Computed values

formula	symmetry	case	theory	remark	result
Se	Pbam, No. 55	-	GGA-PBEsol	doubtful	average vF 11.33 10⁵ m/s
InGa	Pm-3m	-	LAK	doubtful	average vF 15.10 10⁵ m/s
Sb	Pm-3m	-	SCAN	-	average vF 16.26 10⁵ m/s
Cu3Au-type LiAu3	-	-	DFT-LDA	-	average vF 8.096 10⁵ m/s
Pb2CGe	R3m, No. 160	+3.6% shear, axes [0001] and [1-100]	GGA-PBEsol	doubtful	average vF 7.998 10⁵ m/s
FeCo3	Pm-3m, No. 221	-	GGA-PBE	doubtful	average vF 3.125 10⁵ m/s
BaSiCO	P3m1	-	GGA-PBEsol	doubtful	average vF 2.205 10⁵ m/s
Gd2SeS	R-3m	-	r²SCAN	-	average vF 4.734 10⁵ m/s; maximum atom-resolved spin moment 6.820 Bohr magnetons
Au3Sb	P-6m2	-	optB88-vdW	doubtful	average vF 9.657 10⁵ m/s
WGe	Pmma, No. 51	-	GGA-PBEsol	doubtful	average vF 4.034 10⁵ m/s
L12 TiPt3	Pm-3m	-	GGA-PBEsol	-	average vF 2.774 10⁵ m/s; Voigt–Reuss–Hill shear modulus 125.2 GPa; Hill-averaged Young's modulus 324.9 GPa; elastic stiffness constant C11 387.9 GPa; elastic stiffness constant C12 208.0 GPa; elastic stiffness constant C44 156.2 GPa
fluorite HfH2	Fm-3m	-	GGA-PBEsol	-	average vF 2.858 10⁵ m/s
WNbCN	P4/mmm, No. 123	at the lattice parameters of TiNbCN	GGA-PBE	doubtful	average vF 6.216 10⁵ m/s
PdCoO2 delafossite	-	-3% [1-100] uniaxial strain	GGA-PBEsol	-	average vF 5.082 10⁵ m/s; strain energy 7.498 meV per atom; axial stress under uniaxial loading (tensile positive) -7.819 GPa
alpha-LiBi	-	external pressure of 1 GPa	r²SCAN	-	average vF 14.35 10⁵ m/s
B2 IrAl	Pm-3m, No. 221	-	GGA-PBE	-	average vF 3.884 10⁵ m/s; Voigt–Reuss–Hill shear modulus 94.70 GPa; Hill-averaged Young's modulus 250.0 GPa; elastic stiffness constant C11 309.4 GPa; elastic stiffness constant C12 192.8 GPa; elastic stiffness constant C44 131.1 GPa
alpha′-FeCo	-	-	DFT-LDA	doubtful	average vF 3.083 10⁵ m/s
CoNiGeSi	Pmm2, No. 25	-3% (100) biaxial strain	GGA-PBEsol	-	average vF 3.074 10⁵ m/s; strain energy 11.74 meV per atom; half-trace of the in-plane stress tensor (compression negative) -5.305 GPa
BiGaAsSb	R3m, No. 160	-	DFT-LDA	doubtful	average vF 11.17 10⁵ m/s
ordered Hf0.5Zr0.5N	P-6m2, No. 187	-3% (0001) biaxial strain	GGA-PBE	doubtful	average vF 4.986 10⁵ m/s
L12 Ag3In	-	-	GGA-PBE	doubtful	average vF 12.22 10⁵ m/s
Ir3Pb	Pm-3m, No. 221	-	r²SCAN	doubtful	average vF 2.314 10⁵ m/s
rock-salt CdSe	-	-	GGA-PBE	-	average vF 4.233 10⁵ m/s
WMo2	P-3m1, No. 164	-	GGA-PBE	doubtful	average vF 7.415 10⁵ m/s